DFT results

A Sc substitutional on Al in alpha-Al₂O₃ (charge -1, spin 1/2, about C1 symmetry, nucleus: O with 3 Al at 1.81 to 1.95 Å and 1 Sc at 2.19 Å, 2.19 Å from the atom with the most spin, the highest in isotropic coupling's size of 3 such) was studied in PBEsol on HSE06 geometries, where its isotropic hyperfine interaction with the oxygen-17 nucleus equals -21.6 MHz, its anisotropic part b of the ¹⁷O hyperfine interaction (A∥ = a_iso + 2b) equals -0.96 MHz, its e²qQ/h for ¹⁷O equals 2.60 MHz and its integrated spin magnetization in the atom's Voronoi volume equals 0.015 electrons. Within PBEsol on HSE06 geometries, a complex of an Y substitutional on Hf and a Si substitutional on Hf in monoclinic HfO₂ (charge 0, spin 1/2, about C1 symmetry, nucleus: O with 3 Hf at 2.05 to 2.13 Å, 2.72 Å from the atom with the most spin) (remark: a lower, rearranged state exists) is found to have an isotropic hyperfine interaction with the oxygen-17 nucleus of -2.68 MHz, an anisotropic part b of the ¹⁷O hyperfine interaction (A∥ = a_iso + 2b) of -3.83 MHz, an e²qQ/h for ¹⁷O of -0.50 MHz and an integrated spin magnetization in the atom's Voronoi volume of 0.023 electrons.